Simulation summary

According to PET-MAD-S 1.6 (machine-learned potential), ordered Mg0.25Cd0.5Zn0.25Te (I-4) has a G_VRH of 15.72 GPa, a modulus of elasticity (Hill average) of 41.67 GPa, a second-order elastic constant C11 of 52.62 GPa, a second-order elastic constant C12 of 33.30 GPa, a second-order elastic constant C13 of 33.37 GPa and a second-order elastic constant C33 of 52.76 GPa.
At the MACE-MPA-0 (machine-learned potential) level, Cu2NiPt (P4/mmm) shows a G_VRH of 61.89 GPa, a modulus of elasticity (Hill average) of 165.0 GPa, a second-order elastic constant C11 of 208.4 GPa, a second-order elastic constant C12 of 145.3 GPa, a second-order elastic constant C13 of 142.7 GPa and a second-order elastic constant C33 of 203.5 GPa.
At the EAM (force field) level, MgAgAl (Cmcm) shows a G_VRH of 13.64 GPa, a modulus of elasticity (Hill average) of 38.13 GPa, a VRH Poisson's ratio of 0.398, a longitudinal sound speed in the polycrystalline material of 4.236 km/s, a polycrystalline transverse sound velocity of 1.745 km/s and an elastic Debye temperature θD of 217.8 K.
According to PET-OMat-S (machine-learned potential), Ca3CoC4 (C2/m) (remark: doubtful: it relaxed to a cell whose proportions differ from the given one's by over 8%) has a G_VRH of 29.24 GPa, a modulus of elasticity (Hill average) of 76.96 GPa, a VRH Poisson's ratio of 0.316, a longitudinal sound speed in the polycrystalline material of 5.968 km/s, a polycrystalline transverse sound velocity of 3.096 km/s and an elastic Debye temperature θD of 414.1 K.
According to MACE-MPA-0 (machine-learned potential), HfPtSi (F-43m) has a G_VRH of 62.92 GPa, a modulus of elasticity (Hill average) of 169.8 GPa, a second-order elastic constant C11 of 256.7 GPa, a second-order elastic constant C12 of 153.0 GPa, a second-order elastic constant C44 of 71.60 GPa and a VRH Poisson's ratio of 0.349.
At the EAM (force field) level, Mo3Cu (Pm-3n) shows a G_VRH of 95.81 GPa, a modulus of elasticity (Hill average) of 247.5 GPa, a second-order elastic constant C11 of 381.4 GPa, a second-order elastic constant C12 of 106.3 GPa, a second-order elastic constant C44 of 74.96 GPa and a VRH Poisson's ratio of 0.292.
According to PBEsol, Sr2LuAsO6 (Fm-3m) has a G_VRH of 90.88 GPa, a modulus of elasticity (Hill average) of 229.5 GPa, a second-order elastic constant C11 of 320.5 GPa, a second-order elastic constant C12 of 81.81 GPa, a second-order elastic constant C44 of 75.65 GPa and a highest Γ-point phonon frequency of the simulation cell of 803.7 1/cm.
According to PBEsol, Mg5InGa (P4/mmm) has a G_VRH of 22.81 GPa, a modulus of elasticity (Hill average) of 57.88 GPa, a second-order elastic constant C11 of 74.54 GPa, a second-order elastic constant C12 of 21.17 GPa, a second-order elastic constant C13 of 29.83 GPa and a second-order elastic constant C33 of 65.21 GPa.
At the PET-MAD-S 1.6 (machine-learned potential) level, ZrTa2MoB4 (Pmm2) shows a G_VRH of 166.1 GPa, a modulus of elasticity (Hill average) of 399.4 GPa, a VRH Poisson's ratio of 0.202, a longitudinal sound speed in the polycrystalline material of 6.446 km/s, a polycrystalline transverse sound velocity of 3.939 km/s and an elastic Debye temperature θD of 574.0 K.
According to SevenNet-l3i5 (machine-learned potential), CsKPdI3Cl (Pm) has a G_VRH of 3.76 GPa, a modulus of elasticity (Hill average) of 9.58 GPa, a highest Γ-point phonon frequency of the simulation cell of 245.1 1/cm, a CsKPdCl4–CsKPdI4 mixing energy (Pmmm endmembers as reference) of -2.309 meV per atom, a VRH Poisson's ratio of 0.275 and a longitudinal sound speed in the polycrystalline material of 1.822 km/s.
At the PET-OMat-S (machine-learned potential) level, ordered Ba0.5Ca0.5ZnCd (P-3m1) shows a G_VRH of 11.80 GPa, a modulus of elasticity (Hill average) of 31.46 GPa, a second-order elastic constant C11 of 59.41 GPa, a second-order elastic constant C12 of 29.36 GPa, a second-order elastic constant C13 of 20.52 GPa and a second-order elastic constant C33 of 35.99 GPa.
According to LDA, AgBiF4 (P4/mmm) has a G_VRH of 27.16 GPa, a modulus of elasticity (Hill average) of 74.44 GPa, a second-order elastic constant C11 of 155.9 GPa, a second-order elastic constant C12 of 81.85 GPa and a second-order elastic constant C13 of 68.86 GPa.
According to PET-OMAD-S (machine-learned potential), CaYIr3Rh (R3m) has a G_VRH of 73.35 GPa, a modulus of elasticity (Hill average) of 193.1 GPa, a highest Γ-point phonon frequency of the simulation cell of 236.8 1/cm, a CaYIr4–CaYRh4 mixing energy (F-43m endmembers as reference) of -1.902 meV per atom, a VRH Poisson's ratio of 0.316 and a longitudinal sound speed in the polycrystalline material of 4.603 km/s.
According to SevenNet-0 (machine-learned potential), Cs3AsO4 (P6_3) has a G_VRH of 3.84 GPa, a modulus of elasticity (Hill average) of 10.26 GPa, a second-order elastic constant C11 of 12.35 GPa, a second-order elastic constant C12 of 8.40 GPa, a second-order elastic constant C13 of 8.43 GPa and a second-order elastic constant C33 of 20.09 GPa.
At the PET-OMAD-S (machine-learned potential) level, MgIn2GeN4 (I-42m) shows a G_VRH of 60.55 GPa, a modulus of elasticity (Hill average) of 158.7 GPa, a second-order elastic constant C11 of 199.0 GPa, a second-order elastic constant C12 of 107.4 GPa, a second-order elastic constant C13 of 118.5 GPa and a second-order elastic constant C33 of 169.3 GPa.
According to PET-OMat-S (machine-learned potential), Ru2IrSi3 (P4/mmm) has a G_VRH of 69.27 GPa, a modulus of elasticity (Hill average) of 189.7 GPa, a second-order elastic constant C11 of 310.3 GPa, a second-order elastic constant C12 of 243.3 GPa, a second-order elastic constant C13 of 172.6 GPa and a second-order elastic constant C33 of 380.3 GPa.